First-principles data

amorphous InGaZnO4 of low density (5.24 g/cm³), Zn atom (neighbours O at 1.96, 1.97, 2.15 and 2.44 Å; H at 1.68 Å; nearest metal Zn at 2.50 Å; 1.68 Å from the defect) at interstitial H (charge -1; as H on metal; nearest metals Zn at 1.7 Å, Zn at 1.8 Å, Zn at 2.9 Å, In at 3.0 Å and Ga at 3.6 Å)
functional: LAK on r2SCAN geometries
remark: such values missed their lab check; a learned potential made the glass; usually not the lowest form at this charge; includes a lasting rearrangement of the glass
⁶⁷Zn NQCC (C_Q): -19.7 MHz
asymmetry parameter of the nuclear quadrupole interaction: 0.82

clean Mo(110), reaction Mo(C6H6)2 → C12H11Mo* + H* (by C-H scission) at a full inhibitor layer of acetic acid (bound by AcOH → C2H3O* + O* + ½ H2; 3.9 per nm²), less one molecule per cell,, A = 1.54 nm² per cell
functional: r2SCAN+rVV10
remark: a spectator ligand has slipped on or left its metal; an unconfirmed saddle; the inhibitors move aside, over an unknown barrier
length of the reacting C–H bond in the transition-state structure: 1.42 Å
length of the reacting H–Mo bond in the transition-state structure: 1.85 Å
length of the reacting C–Mo bond in the transition-state structure: 2.31 Å

a-SiO2 (4.1 OH/nm²), inhibitor layer of phenol (bound by phenol + OH* → C6H5O* + H2O), A = 1.45 nm² per cell
functional: ωB97M-V//r2SCAN+rVV10
remark: r2SCAN+rVV10 missed its lab check on layers' densities and losses; one patch of a glass that a learned potential made; the slab has a lower form; this layer may not form
saturation density of molecules, until sites are exhausted or further molecules bind over 0.7 eV more weakly than the first: 4.1 molecules per nm²

amorphous Si3N4 surface with 4.3 NH2 nm⁻² and 4.3 NH nm⁻², tetrakis(dimethylamido)hafnium adsorbed on a full inhibitor layer of butylamine (bound by BuNH2 → C4H11N*; 1.7 per nm²), less one molecule per cell,, 1.16 nm² surface unit cell, gas-phase pressure of 10 Pa
functional: transition-state theory on rev-vdW-DF2//r2SCAN+rVV10
remark: not checked against measurements; one patch of a glass that a learned potential made; the slab has a lower form; with estimated vibrations
log10 θ_mol,eq (fractional, non-reactive) at 250 °C: -8.6

SiH2(NEt2)2 adsorbed on bare Si0.5Ge0.5(100), with buckled dimers (p(2×2)), 0.41 intact molecules per nm²
functional: RPBE-D3//r2SCAN+rVV10
remark: the same calculation in r2SCAN+rVV10 missed its lab check; one random arrangement of the alloy
energy of adsorption, negative when adsorption is favorable: -1.28 eV

F in place of O in the W(001)/Hf0.5Zr0.5O2 (orthorhombic)/W(001) heterostructure, 2.2 Å from the outermost atomic plane of the electrode at interface 2, coordinated by 1 W and 2 Zr, 7.5×10¹³ cm⁻²
functional: LAK
remark: one site in one model
change in the electrode's Bader electron count caused by the defect: 0.27
Bader effective charge of the F atom (negative = electrons gained): -0.82 e

one nickel atom incorporated at the ruthenium lattice site 0.2 Å below the ruthenium/silicon-terminated (110) surface of RuSi with the CsCl-type structure
functional: RPBE on rescaled rev-vdW-DF2 geometries
remark: the same calculation in rev-vdW-DF2 missed its lab check on pure metals
formation energy of substitutional Ni with respect to elemental solid Ru and ferromagnetic bulk Ni: 0.34 eV
E_seg (vs. equivalent site 4.2 Å deep, negative when this site is preferred): -0.68 eV

the aqueous equilibrium C4H6O6 ⇌ C4H5O6⁻ + H⁺, ligand, in any protonation state: L-tartrate
functional: PBE0-D3(BJ)/SMD//B3LYP-D4 with no outer waters and a literature proton hydration energy
remark: the same calculation in ωB97M-V/SMD missed its lab check; the method's mean absolute error on like measurements is 3.8 log units
ionisation constant pKa at 25 °C: 4.3

an O vacancy near the interface of SiO2 on Si0.75Ge0.25(001) strained to Si, 4.5 Å into the amorphous SiO2 from interface 2, at a site bonded to 2 Si
functional: DFT-HSE06
remark: one site in one model; one charge is only metastable; this method missed its lab check
+1/0 trap level above the Si0.75Ge0.25 valence band edge: -2.13 eV
trap depth below the Si0.75Ge0.25 conduction band edge, +1/0 transition: 3.05 eV
defect level (+1/0) above EV of a-SiO2: 1.99 eV
Ec − E(+1/0), amorphous SiO2: 5.48 eV

SiClBr2I → SiClBrI + Br (gas phase)
functional: B2GP-PLYP-D3(BJ)//ωB97X-D3(BJ)
remark: not checked against measurements
D_0: 3.70 eV

Mo-substituted ZrO2 in the antipolar orthorhombic Pbca structure with 12.5% dopant and 6.25% compensating vacancies, both on the cation sublattice, zero pressure, one Zr26Mo4O64 SQS
functional: r2SCAN+rVV10
remark: not checked against measurements
shortest pseudocubic lattice parameter: 4.980 Å
intermediate pseudocubic lattice constant: 5.072 Å
longest pseudocubic lattice parameter: 5.240 Å

Ti-alloyed polar Pca2₁ ZrO2 with Ti on 6.25% of cation sites, ε = +3% (biaxial), (111) film, Zr30Ti2O64 SQS supercell, uniform P reversal, oxygen moving across the cation planes via a Pbcm structure
functional: HSE06 on r2SCAN+rVV10 geometries
remark: the polar phase is strongly distorted
computed Eg (at the transition state): 4.58 eV

gas-phase dissociation AlH3(OMe2) → AlH3 + Me2O
functional: CCSD(T)//ωB97X-D3(BJ)
remark: not checked against measurements
D_0: 1.00 eV

amorphous Al2O3 with 7.2 OH nm⁻² after the reaction O-H* + WF6 → O-WF5* + HF, reaction WF5* + H2 → WHF4* + HF, 1.11 nm² surface unit cell, gas-phase pressure of 10 Pa
functional: transition-state theory on optB88-vdW//r2SCAN+rVV10
remark: not checked against measurements; one patch of a glass that a learned potential made; the precursor's own reaction is doubtful; the slab has a lower form
log10 of the net rate per site in s⁻¹ at 150 °C, ignoring competing reactions: -17.9
log10 of the net rate per site in s⁻¹ at 250 °C, ignoring competing reactions: -14.1
log10 of the net rate per site in s⁻¹ at 350 °C, ignoring competing reactions: -11.5
log10 of the net rate per site in s⁻¹ at 450 °C, ignoring competing reactions: -9.6

amorphous oxide with a metal composition of In:Ga:Zn = 1:3:6, O atom (bonded to 4 Zn; 3.84 Å from the defect) at interstitial H (charge -1; as a hydroxyl; nearest metals Zn at 2.4 Å, Zn at 2.5 Å, Ga at 2.8 Å, Ga at 2.9 Å and Zn at 2.9 Å)
functional: DFT-r2SCAN
remark: not checked against measurements; a learned potential made the glass; it may ionize in a larger cell; metals trap two of the electrons, and in HSE06 such forms are almost never as stable as charge +1; without the cell's charged background, about 0.2 eV higher per unit of positive charge; with the core hole its sign may differ
initial-state oxygen 1s core-electron binding energy minus its mean value in the film without defects: -0.05 eV
initial-state ΔBE(O 1s) vs. the same atom without the defect: 0.13 eV

clean W(110), reaction [C5H4N]* + Hf(NEtMe)4 → NEtMe* + [C5H4N]Hf(NEtMe)3* (Hf(NEtMe)4 = tetrakis(ethylmethylamido)hafnium) at a full inhibitor layer of pyridine (bound by pyridine → C5H4N* + ½ H2; 4.7 per nm²), 1.48 nm² surface unit cell, gas-phase pressure of 10 Pa
functional: transition-state theory on optB88-vdW//r2SCAN+rVV10
remark: not checked against measurements; a structure isn't fully relaxed; from a constrained structure, not a true saddle; with estimated vibrations
log10 of the rate constant from the adsorbed state in s⁻¹ at 250 °C: -55.1

monoclinic ZrO2, Al–H defect pair (Al_Zr–H_i), charge 0, C1 symmetry, local vibrational mode: the highest of 2, mainly a stretch of O-H
functional: DFT-r2SCAN
ν_harm: 3644 cm⁻¹
harmonic vibrational frequency (72-site supercell, single k-point): 3656 cm⁻¹
harmonic frequency with the defect's H replaced by D: 2649 cm⁻¹
harmonic wavenumber after ¹⁶O → ¹⁸O isotopic substitution of one oxygen atom 0.97 Å from the defect's hydrogen: 3633 cm⁻¹

O vacancy near the amorphous Al2O3/amorphous InGa3Zn2O8 interface, a-Al2O3 side, 4.2 Å from interface 1, site with 4 Al nearest neighbors
functional: DFT-r2SCAN
remark: one site in one model; shallow levels aren't counted; a lower structure may be missing
thermodynamically stable charge state for all Fermi levels in the gap of amorphous InGa3Zn2O8: 2 e

unsupported 8-cation-layer Hf0.5Zr0.5O2 (001) slab cleaved from the tetragonal P42/nmc phase, indexed on a 3.6 × 3.6 × 5.2 Å cell, Hf and Zr in alternate planes, in-plane lattice relaxed, with areas as cut, bare
functional: r2SCAN+rVV10
remark: not checked against measurements; the film left that phase as it relaxed, and what it became depends on the search
average bond length of 2-fold coordinated surface O: 1.98 Å
mean Bader charge qB of μ_2-O at the surface: -1.24 e
average bond length of 4-fold coordinated surface O: 2.22 Å
mean Bader charge qB of μ_4-O at the surface: -1.36 e

calcium- and hafnium-codoped wurtzite GaN, with 8.33% and 8.33% of cation sites occupied, respectively, unstressed single-domain crystal, disorder represented by a single Ga40Ca4Hf4N48 quasirandom cell
functional: DFT-HSE06
remark: not checked against measurements
C11: 303 GPa
C12: 131 GPa
C13: 107 GPa
C33: 299 GPa
C44: 83 GPa

gas-phase ion-pair formation e⁻ + InMe(NH2) → InMe⁺ + NH2⁻ + e⁻
functional: PBE0-D3(BJ)//ωB97X-D3(BJ)
remark: not checked against measurements
thermochemical threshold at 0 K: 8.37 eV

vapor-phase SiCl2 insertion into a bond of Zn(CH3)2 producing Zn(SiCl2CH3)(CH3)
functional: ωB97X-D3(BJ)
298 K reaction entropy at 1 bar: -149.4 J/(mol K)
ΣZPE(products) − ΣZPE(reactants): 9.1 kJ/mol

clean Cu(111), reaction [C6H6N]* + SiH2I2 → I* + [C6H6N]SiH2I at a full inhibitor layer of aniline (bound by aniline → C6H6N* + ½ H2; 5.4 per nm²), 1.48 nm² surface unit cell, gas-phase pressure of 10 Pa
functional: transition-state theory on rev-vdW-DF2//r2SCAN+rVV10
remark: not checked against measurements; a lower path may exist; from a constrained structure, not a true saddle; the final products' energy is unknown; with estimated vibrations
log10 of the net rate per site in s⁻¹ at 250 °C, ignoring competing reactions: -42.8
log10 of the net rate per site in s⁻¹ at 400 °C, ignoring competing reactions: -33.0
log10 of the net rate per site in s⁻¹ at 550 °C, ignoring competing reactions: -26.8

wurtzite AlN, O–vacancy defect pair (O_N–V_N), charge-state-specific ground-state geometry
functional: DFT-r2SCAN
remark: not checked against measurements
relaxation volume in charge state 0: -0.2 Å^3
formation energy sensitivity to equibiaxial tensile strain in the (001) plane for the defect with charge 0, ∂E_form/∂ε: 47 meV/%
strain derivative of the defect formation energy for uniaxial stress along [100] (tensile strain positive), charge state 0, minimum over defect orientations: -13 meV/%
maximum ∂E_form/∂ε over orientations, uniaxial tension along [100] with lateral relaxation, charge state 0: 77 meV/%

model of the native oxide film on cobalt, wurtzite CoO(0001) with bridging OH at a surface density of 5.7 nm⁻², reaction O-H* + HfCl4 → O-HfCl3* + HCl at a full inhibitor layer of aniline (bound by aniline + OH* → C6H6N* + H2O; 3.6 per nm²), less one molecule per cell,, 1.40 nm² surface unit cell, gas-phase pressure of 10 Pa
functional: transition-state theory on r2SCAN+rVV10
remark: not checked against measurements; from a constrained structure, not a true saddle; the true top may be higher; with estimated vibrations
log10 of the net rate per site in s⁻¹ at 150 °C, ignoring competing reactions: 0.1
log10 of the net rate per site in s⁻¹ at 250 °C, ignoring competing reactions: 2.5
log10 of the net rate per site in s⁻¹ at 350 °C, ignoring competing reactions: 3.9

V_O in a TiN(001)-electrode stack of amorphous Ta2O5, distance to the outermost electrode plane 3.9 Å, interface 1, in am-Ta2O5, coordination 2 Ta, sheet density 8.6×10¹³ cm⁻²
functional: LAK
remark: one site in one model; not checked against measurements
defect formation energy, EF set by the metal electrode, μ from the total energy of the O2 molecule: 5.39 eV
energy of O uptake by the electrode from this site onto an interior N site, the N relocating towards or into the interface (negative when downhill): 5.94 eV
reaction energy for O scavenging from this site by an existing N vacancy in the electrode (negative = exothermic): 0.77 eV
segregation energy of this site's O to the nearer interface (negative = segregation favored): 1.96 eV

reaction Al(CH3CH(CH2)CH3)(EtCp)* → Al(EtCp)* + CH3CH(CH2)CH3* on Al/Ni-terminated NiAl(110)
functional: harmonic transition-state theory on rev-vdW-DF2
remark: this method missed its lab check on barriers
log10 of the forward rate constant in s⁻¹ at 200 °C: 8.4
log10 of the forward rate constant in s⁻¹ at 300 °C: 9.0
log10 of the forward rate constant in s⁻¹ at 400 °C: 9.5
300 °C reverse rate constant per site at unit coverages, log10(k/s⁻¹): 8.6

NiSi(010) slab with one W atom substituted at the Si site 3.3 Å below its Ni/Si-terminated surface, indexed with b < a < c
functional: BEEF-vdW on rescaled rev-vdW-DF2 geometries
remark: the same calculation in rev-vdW-DF2 missed its lab check on pure metals
W-for-Si substitution energy vs. solid tungsten and silicon: 2.27 eV
E_seg (vs. equivalent site 5.0 Å deep, negative when this site is preferred): -0.88 eV

gaseous Ir(MeCp), name: (methylcyclopentadienyl)iridium
functional: ωB97M-V//ωB97X-D3(BJ)
cation energy change on optimisation from the neutral molecule's geometry: -0.26 eV
energy change on structural relaxation of the anion after vertical electron attachment: -0.14 eV

bare bixbyite In2O3(111) surface, reaction InCl3(PMe3)* + PMe3(g) → InCl3(PMe3)2* at a top In atom (originally bonded to 5 O), surface area of 1.78 nm² per cell
functional: ωB97M-V//r2SCAN+rVV10
remark: not checked against measurements; a state may be metastable
reaction energy for uptake of the ligand: -1.11 eV

amorphous oxide with a metal composition of In:Ga:Zn = 3:1:1, Ga atom (bonded to 5 O; 2.85 Å from the defect) at interstitial H (charge +1; as a hydroxyl; nearest metals In at 2.6 Å, In at 2.7 Å, In at 2.8 Å, Ga at 2.8 Å and In at 3.0 Å)
functional: DFT-r2SCAN
remark: such values missed their lab check; a learned potential made the glass
⁷¹Ga C_Q: 15.1 MHz
asymmetry parameter of the nuclear quadrupole interaction: 0.37

reaction InCl(NH2)(g) → InCl(g) + NH2(g)
functional: PBE0-D3(BJ)//ωB97X-D3(BJ)
remark: not checked against measurements
D_0: 0.93 eV